Simulation summary

We ran LDA on orthorhombic Pt2Rh3Au4 (Fmm2, #42) (remark: doubtful: it includes the strain energy of another functional's geometry) and found that its formation energy is 0.2 eV per atom.

When monoclinic Ag2AlInO4 (C2/m, #12) is calculated with LDA, the formation energy is -1.7 eV per atom.